DFT results

| Crystal | Space group | Method | a [Å] | b-axis length [Å] | Lattice parameter c [Å] | Density [g/cm³] | avg. NN distance r_NN [Å] | Shortest bond length from O to its first coordination sphere [Å] |
|---|---|---|---|---|---|---|---|---|
| AuAgLa2O4 | P-1 | HSE06 | 3.851 | 4.440 | 8.578 | 7.331 | 2.224 | 2.020 |